First-principles data

Crystal, Symmetry, System, Theory, Remark, γ_surf [J/m^2]
intermetallic Ru3Rh, "Pmmn, orthorhombic", "(010)-oriented surface, d_slab = 8.6 Å", GGA-PBEsol, doubtful: it includes the strain energy of another functional's geometry, 2.91
ferroelectric LiNbO3, R3c, "(11-20) surface, 5.2 Å film", PET-OMAD-S (machine-learned potential), -, 0.99